Simulation summary

With DFT-r2SCAN, we obtain for the (100) surface of MnFe2Pt8 (space group C2/m) (13.3 Å film) a net magnetic moment of 1.22 μB per atom.

With DFT-HSE06, we obtain for Ag<sub>2</sub>SnTiS<sub>4</sub> (space group Pmn2<sub>1</sub>) a lattice constant a of 9.033 Å, a lattice constant b of 6.726 Å, a lattice constant c of 6.431 Å, a density of 4.340 g/cm³, a mean distance to the nearest neighbour of 2.385 Å and a shortest distance between two atoms of 2.235 Å.

With r2SCAN+D3(BJ)+SOC, we obtain for SrYIr<sub>4</sub> (space group F-43m) a density of states within about 0.4 eV of the Fermi level of 0.771 states/eV per atom.

Calculations on an In substitutional on Sn in SnGe<sub>4</sub> (space group I4<sub>1</sub>/a) (1 in 6) with rev-vdW-DF2 (remark: doubtful: it includes the strain energy of another functional's geometry) yield a substitution energy of 0.35 eV.